r2SCAN+rVV10 gives amorphous silicon lanthanum zirconium oxynitride (La/(Si+La+Zr) = 0.26, Zr/(Si+La+Zr) = 0.19, N/(N+O) = 0.35) (remark: a learned potential made the glass) a mass density ρm of 4.37 g/cm^3.